Computed values

We ran HISS on the O-site Cl dopant in a-In₂O₃ (averaged over sites) (remark: a learned potential made the glass; not checked against measurements; the sites that gave a value needn't be typical; some of the neutral vacancies are shallow in r2SCAN, and may ionise in a larger cell) and found that its Fermi level, counted upwards from the conduction band minimum, at which the ion takes two electrons and parts into a neutral O vacancy and a distant ion (charge +1) is 0.38 eV.
When one F atom replacing one O atom in amorphous In-Ga oxide (In:Ga atomic ratio 1:1) (O site, d(O–Ga) = 1.89, 1.92, 2.20 Å and d(O–In) = 2.16 Å in the defect-free cell) is calculated with HISS (remark: a learned potential made the glass; not checked against measurements; one site in one model), the Fermi level, counted upwards from the conduction band minimum, at which the ion takes two electrons and parts into a neutral O vacancy and a distant ion (charge +1) is 0.27 eV.
We ran r2SCAN on Cl_O in low-density a-InGaZnO₄ (5.24 g/cm³) (in place of an O atom that had two Ga neighbors at 1.82 and 1.89 Å and one Zn neighbor at 2.03 Å) (remark: a learned potential made the glass; not checked against measurements; one site in one model) and found that its Fermi level, counted upwards from the conduction band minimum, at which the ion takes two electrons and parts into a neutral O vacancy and a distant ion (charge +1) is 0.63 eV.
When fluorine substituting for oxygen in amorphous indium gallium zinc oxide (In:Ga:Zn = 1:1:2) (on the oxygen site formerly bound to zinc at 1.98 and 2.13 Å and to indium at 2.11 and 2.21 Å) is calculated with DD-PBE0 (remark: a learned potential made the glass; not checked against measurements; one site in one model), the Fermi level, counted upwards from the conduction band minimum, at which the ion takes two electrons and parts into a neutral O vacancy and a distant ion (charge +1) is 0.25 eV.
When F on O's site in amorphous In-Ga-Zn oxide (In:Ga:Zn = 5:1:6) (at an O site originally bonded to Zn at 1.91 Å, Zn at 1.93 Å, Zn at 1.94 Å, Zn at 1.98 Å) is calculated with HSE06 (relaxed in HSE06) (remark: a learned potential made the glass; not checked against measurements; one site in one model), the Fermi level, counted upwards from the conduction band minimum, at which the ion takes two electrons and parts into a neutral O vacancy and a distant ion (charge +1) is 0.45 eV.
When fluorine substituting for oxygen in amorphous indium gallium zinc oxide (In:Ga:Zn = 3:1:2) (averaged over sites) is calculated with HISS (remark: a learned potential made the glass; not checked against measurements; the sites that gave a value needn't be typical; some of the neutral vacancies are shallow in r2SCAN, and may ionise in a larger cell), the Fermi level, counted upwards from the conduction band minimum, at which the ion takes two electrons and parts into a neutral O vacancy and a distant ion (charge +1) is 0.30 eV.
When the O-site Cl dopant in a-Ga₂O₃ (on a threefold-coordinated O site with Ga neighbors at 1.83, 1.91 and 1.92 Å in the pristine host) is calculated with DD-PBE0 (remark: a learned potential made the glass; not checked against measurements; one site in one model; may include the glass's own relaxation), the Fermi level, counted upwards from the conduction band minimum, at which the ion takes two electrons and parts into a neutral O vacancy and a distant ion (charge +1) is -0.79 eV.